Simulation summary

Q: What does r²SCAN+rVV10 give for WTe₂ in Cmce?
A: The mass density is 9.360 g cm⁻³, the mean nearest-neighbour distance is 2.735 angstrom, the a-axis length is 3.532 angstrom, the b is 6.086 angstrom, the c-axis length is 14.49 angstrom and the average distance from the W site to its 6 nearest neighbors is 2.736 angstrom.
Experimentally, WTe2 (Pmn21) has a density of 9.4 g/cm³.

Task: estimate the GGA-PBEsol result for In2Au2Sn3 in I4/mmm.
Answer: K_0 64 GPa